A neutral Y vacancy (site 1 of 2) in CaLaY2Ru [P4/mmm] (30-atom cell) was studied in HSE06, where its density of states N(E) averaged over approximately E_F ± 0.4 eV equals 0.775 states/eV per atom.
Within HSE06+D3(BJ), neutral antisite Se on the S sublattice (Se_S) (site 5 of 5) in Hf₂Ta₂S₅Se₃ [P3m1] (cell size N_atoms = 36) is found to have a density of states N(E) averaged over approximately E_F ± 0.4 eV of 0.280 states/eV per atom.
Within PBEsol, an Au-on-Pd substitution (Au_Pd) in Fe₂RhPd [P4/mmm] (1/8 substitution) is found to have a density of states N(E) averaged over approximately E_F ± 0.4 eV of 0.883 states/eV per atom, a net spin magnetization integrated over the cell of 0.000 μ_B and a maximum local spin moment of 2.874 μ_B.
An I-on-Te substitution (I_Te) in HfPtSe₂Te₂ [P3̄m1] (1/8 substitution) was studied in HSE06, where its density of states N(E) averaged over approximately E_F ± 0.4 eV equals 0.214 states/eV per atom.
Neutral antisite Au on the Pd sublattice (Au_Pd) in PdAu₂Ag₅ [Pbam] (cell size N_atoms = 32) was studied in r2SCAN+SOC, where its density of states N(E) averaged over approximately E_F ± 0.4 eV equals 0.283 states/eV per atom.
W substituting for Cu in SrCuO2 [Cmcm] (1 in 8) was studied in PBEsol, where its density of states N(E) averaged over approximately E_F ± 0.4 eV equals 0.198 states/eV per atom.
Within HSE06, neutral antisite Mg on the Rh sublattice (Mg_Rh) (site 1 of 2) in MgRh₂Ni [I4̄m2] (cell size N_atoms = 32) is found to have a density of states N(E) averaged over approximately E_F ± 0.4 eV of 0.525 states/eV per atom.
Cd substituting for Au (site 1 of 3) in Pd2Au5Ag [Pbam] (1 in 20) was studied in AM05, where its density of states N(E) averaged over approximately E_F ± 0.4 eV equals 0.348 states/eV per atom.
An In-on-Ag substitution (In_Ag) (site 4 of 5) in Ag₅Al₃ [R3m] (1/20 substitution) was studied in PBEsol, where its density of states N(E) averaged over approximately E_F ± 0.4 eV equals 0.286 states/eV per atom.
Hf₄N₅ [I4/m] was studied in r2SCAN, where its density of states N(E) averaged over approximately E_F ± 0.4 eV equals 0.180 states/eV per atom.
Within TASK, a Sb-on-Se substitution (Sb_Se) (site 5 of 6) in TaW₃S₂Se₆ [Pm] (1/12 substitution) is found to have a density of states N(E) averaged over approximately E_F ± 0.4 eV of 0.392 states/eV per atom.
A neutral vacant I site (Va_I) in CoTeI [Pmmn] (cell size N_atoms = 24) was studied in optB88-vdW, where its density of states N(E) averaged over approximately E_F ± 0.4 eV equals 0.572 states/eV per atom.
Within r2SCAN, W4Ge3Si5 [Amm2] is found to have a density of states N(E) averaged over approximately E_F ± 0.4 eV of 0.144 states/eV per atom.
A neutral Fe-on-Co antisite (next to 4 Co, 2 Fe, 2 Mn and 4 Ni) in MnFe2Co3Ni6 [P2/m] (24-atom cell) was studied in r2SCAN, where its density of states N(E) averaged over approximately E_F ± 0.4 eV equals 0.667 states/eV per atom, its degree of spin polarisation around E_F equals -57.15 %, its net spin magnetization integrated over the cell equals 38.26 μ_B and its maximum local spin moment equals 3.477 μ_B.
A neutral native Pd interstitial (Pdᵢ) in Pd₂SnSe₃ [P3̄] (cell size N_atoms = 36) was studied in rev-vdW-DF2, where its density of states N(E) averaged over approximately E_F ± 0.4 eV equals 0.520 states/eV per atom.
Within PBEsol+SOC, a Fe-on-Ni substitution (Fe_Ni) in Sc₃Ru₂Ni [P4/mmm] (1/4 substitution) is found to have a density of states N(E) averaged over approximately E_F ± 0.4 eV of 0.677 states/eV per atom, a net spin magnetization integrated over the cell of 2.242 μ_B, a maximum local spin moment of 2.249 μ_B and a maximum absolute site-resolved orbital moment m_orb of 0.118 μ_B.